DFT results

Calculations on As_S in a sheet of PtSSe (25% As) with optB88-vdW (remark: doubtful) yield a work function of 5.86 eV.
With GGA-PBEsol, we obtain for a (010)-oriented surface of NiSi (nickel monosilicide) (space group Pmmn) (8.1 Å film) a surface energy of 1.90 J/m2.
With GGA-PBEsol, we obtain for CoCu2 (space group C2/m) a shortest distance between two atoms of 2.388 Å.
With DFT-LDA, we obtain for ThPTe (space group P4/nmm) a density of states within about 0.4 eV of the Fermi level of 0.274 states/eV per atom.